formula & case & method & remark & result \\
\hline
Mo atom dissolved interstitially in amorphous W$_2$N & relaxed from the largest voids, site-averaged & r2SCAN & this method missed its lab check; a learned potential made the glass; an estimate, as the glass settled further at some sites; some hops end in hardly any well; single hops understate the barrier to diffusion & solution energy at the saddle point of the lowest-barrier hop, relative to bulk Mo 1.84 eV \\
an extra Ge atom in amorphous Ru80P20 & relaxed from the largest voids, mean over sites & PBEsol on r2SCAN geometries & not checked against measurements; a learned potential made the glass; other atoms move most in some hops & solution energy at the saddle point of the lowest-barrier hop, relative to bulk Ge 1.16 eV \\
Sn atom dissolved interstitially in amorphous Ta$_{50}$C$_{25}$N$_{25}$ & relaxed from the largest voids, site-averaged & PBEsol on r2SCAN geometries & the same calculation in r2SCAN missed its lab check; a learned potential made the glass; other atoms move most in some hops; a lower path may be missing; an estimate, as the glass settled further at some sites; the glass settled further at some sites; single hops understate the barrier to diffusion & solution energy at the saddle point of the lowest-barrier hop, relative to bulk Sn 3.79 eV \\
In atom dissolved interstitially in amorphous WN & relaxed from the largest voids, site-averaged & r2SCAN & this method missed its lab check; a learned potential made the glass; the glass settled further at some sites; an estimate, as the glass settled further at some sites; other atoms move most in some hops; single hops understate the barrier to diffusion & solution energy at the saddle point of the lowest-barrier hop, relative to bulk In 4.15 eV \\
Pt atom dissolved interstitially in amorphous Pd$_{80}$Si$_{20}$ & relaxed from the largest voids, site-averaged & PBEsol on r2SCAN geometries & not checked against measurements; a learned potential made the glass; some hops end in hardly any well & solution energy at the saddle point of the lowest-barrier hop, relative to bulk Pt 1.35 eV \\
an extra Zr atom in amorphous TiN & relaxed from the largest voids, mean over sites & r2SCAN & this method missed its lab check; a learned potential made the glass; an estimate, as the glass settled further at some sites; single hops understate the barrier to diffusion & solution energy at the saddle point of the lowest-barrier hop, relative to bulk Zr 0.74 eV \\
Ru atom dissolved interstitially in amorphous Ru$_{50}$Ti$_{50}$ & relaxed from the largest voids, site-averaged & r2SCAN & not checked against measurements; a learned potential made the glass; the glass settled further at some sites; some hops end in hardly any well & solution energy at the saddle point of the lowest-barrier hop, relative to bulk Ru 0.88 eV \\
Zr atom dissolved interstitially in amorphous Ti$_{35}$Al$_{15}$N$_{50}$ & relaxed from the largest voids, site-averaged & r2SCAN & this method missed its lab check; a learned potential made the glass; an estimate, as the glass settled further at some sites; the glass settled further at some sites; single hops understate the barrier to diffusion & solution energy at the saddle point of the lowest-barrier hop, relative to bulk Zr 0.81 eV \\
Ag atom dissolved interstitially in amorphous TaB$_2$ & relaxed from the largest voids, site-averaged & PBEsol on r2SCAN geometries & the same calculation in r2SCAN missed its lab check; a learned potential made the glass; other atoms move most in some hops; an estimate, as the glass settled further at some sites; single hops understate the barrier to diffusion & solution energy at the saddle point of the lowest-barrier hop, relative to bulk Ag 4.79 eV \\
Sb atom dissolved interstitially in amorphous Ru$_{72}$B$_{28}$ & relaxed from the largest voids, site-averaged & RPBE on r2SCAN geometries & not checked against measurements; a learned potential made the glass; other atoms move most in some hops & solution energy at the saddle point of the lowest-barrier hop, relative to bulk Sb 2.99 eV \\
Zr atom dissolved interstitially in amorphous Ru$_{50}$Zr$_{50}$ & relaxed from the largest voids, site-averaged & PBEsol on r2SCAN geometries & not checked against measurements; a learned potential made the glass; other atoms move most in some hops & solution energy at the saddle point of the lowest-barrier hop, relative to bulk Zr 1.14 eV \\
an extra Nb atom in amorphous TiB2 & relaxed from the largest voids, mean over sites & PBEsol on r2SCAN geometries & the same calculation in r2SCAN missed its lab check; a learned potential made the glass; the glass settled further at some sites; an estimate, as the glass settled further at some sites; single hops understate the barrier to diffusion & solution energy at the saddle point of the lowest-barrier hop, relative to bulk Nb 1.50 eV \\